{"compound": "tetragonal SnZn4Sr2Ge3", "space_group": "P-4m2", "method": "r²SCAN", "density of states at the Fermi energy including spin-orbit interaction [per eV per atom]": 0.16}
{"compound": "C14H12CoN4", "space_group": "C2/c", "method": "r2SCAN+rVV10", "NN C–H separation [Å]": 1.08, "NN C–N separation [Å]": 1.34, "C–C nearest-neighbor distance [Å]": 1.39, "NN Co–N separation [Å]": 1.97}
{"compound": "triclinic MnH10C8O12", "space_group": "P-1", "method": "r2SCAN+U+rVV10", "K/G": 1.95, "longitudinal sound velocity v_L [km s⁻¹]": 5.15, "shear wave velocity [km s⁻¹]": 2.84, "average acoustic velocity [km s⁻¹]": 3.17, "characteristic Debye temperature Θ [K]": 450, "minimum lattice thermal conductivity [W m⁻¹ K⁻¹]": 1.4}
{"compound": "rhombohedral Al2ZnAu4Ag", "space_group": "R-3m", "method": "r²SCAN", "Ag 4d partial density of states at the Fermi level per eV per Ag atom": 0.046, "Au 5d partial density of states at the Fermi level per eV per Au atom": 0.063, "Zn 3d partial density of states at the Fermi level per eV per Zn atom": 0.006, "Al 3p partial density of states at the Fermi level per eV per Al atom": 0.32}
{"compound": "orthorhombic AgCsSe4", "space_group": "P2_12_12_1", "method": "r2SCAN+rVV10", "average Bader charge of Cs [e]": 0.80, "average Bader charge of Ag [e]": 0.27, "average Bader charge of Se [e]": -0.27}
{"compound": "monoclinic BiAu6AgBa2", "space_group": "C2/m", "method": "r²SCAN", "ρλ product along the least favorable axis [×10⁻¹⁶ Ω m²]": 64.7}
{"compound": "monoclinic V2TeSe3", "space_group": "Pm", "method": "r2SCAN+rVV10", "modulus of rigidity [GPa]": 23.4, "Young's modulus E [GPa]": 59.0, "Poisson's ratio σ": 0.26, "calculated density [g/cc]": 5.91, "K [GPa]": 34.6, "universal elastic anisotropy index": 2.6}
{"compound": "triclinic C19H15BrO3", "space_group": "P-1", "method": "r2SCAN+rVV10", "electron effective mass m* along a direction tilted 7° from the reciprocal axis a* [m₀]": 2.2, "effective electron mass at 7° to the [01−1] direction [m₀]": 13, "effective electron mass at 6° to the [011] direction [m₀]": 15}